Simulation summary

1. AuAl (space group P2$_{1}$/m), 0.2 at.% excess Au, cell with β = 92°: PBEsol + dilute-defect thermodynamics (remark: the same calculation in r2SCAN missed its lab check on diffusion in compounds) effective Arrhenius activation energy at 300 °C for vacancy-mechanism diffusion along [010] via V_Al, vacancy formation included 1.16 eV, apparent activation energy for b-axis diffusion at 300 °C, Au interstitial mechanism, formation plus migration 1.63 eV